DFT results

With RPBE//rev-vdW-DF2, we obtain for the reaction Rh(EtCp)(chd)* + O* → Rh(cyclo[C(CHCH3)CHCHCHCH])(chd)* + OH* on Rh(111) precovered with 7.6 O per nm² (1.57 nm² cell, chd: 1,3-cyclohexadiene) (remark: the layer rearranges into a lower form than its reference; includes a transfer of charge that depends on the cell, and is probably overstated; the layer has a lower arrangement that the search missed; the search may have missed a lower arrangement of the layer) an activation barrier from the separately adsorbed reactants of 1.03 eV.
With r²SCAN+rVV10//rev-vdW-DF2, we obtain for the reaction Ir(CH2CHCHCH2)* + O* → Ir(CH2CHCHCH)* + OH* on Ir(100) (remark: the same calculation in rev-vdW-DF2 missed its lab check) an activation barrier from the separately adsorbed reactants of 1.05 eV.